Computed values

We ran HSE06 on RbLi2AsS4 (I-42m) and found that its calculated minimum vertical gap between the valence and conduction bands is 3.04 eV.
When RbLiSO4 (Pna21) is calculated with PBE0, the calculated minimum vertical gap between the valence and conduction bands is 7.83 eV, the crystal density is 2.92 g/cm^3 and the energy relative to competing phases is -13 meV per atom.
We ran r²SCAN on Na₅Hf₂F₁₃ (C2/m) and found that its calculated minimum vertical gap between the valence and conduction bands is 7.60 eV.
We ran HSE06 on SrCaAsCl (R3̄m) and found that its calculated minimum vertical gap between the valence and conduction bands is 1.90 eV.
When Rb₂LiScSb₂ (Ibam) is calculated with HSE06, the calculated minimum vertical gap between the valence and conduction bands is 1.53 eV.
When Cs₃ScBr₆ (R3̄) is calculated with HSE06, the calculated minimum vertical gap between the valence and conduction bands is 4.90 eV.
When Pb₂Bi₂Se₅ (P3̄m1) is calculated with HSE06, the calculated minimum vertical gap between the valence and conduction bands is 0.92 eV.
When LaZn₃N₃ (P6₃/mmc) is calculated with HSE06, the calculated minimum vertical gap between the valence and conduction bands is 1.90 eV and the crystal density is 6.69 g/cm^3.
We ran r2SCAN+rVV10 on Na₃TaSe₂S₂ (Fmm2) and found that its calculated minimum vertical gap between the valence and conduction bands is 2.16 eV.
When TlInSe2 (Cm) is calculated with HSE06, the calculated minimum vertical gap between the valence and conduction bands is 2.10 eV. In the lab, TlInSe2 (TlSe type, I4/mcm) shows a smallest direct gap of 1.36 eV (single crystal, forbidden direct transition fit, optical absorption).
When Fe₃Cr₅S₁₂ (P1) is calculated with r²SCAN, the calculated minimum vertical gap between the valence and conduction bands is 0.36 eV.
We ran HSE06 on PbLuO₂F (Pnma) and found that its calculated minimum vertical gap between the valence and conduction bands is 3.90 eV.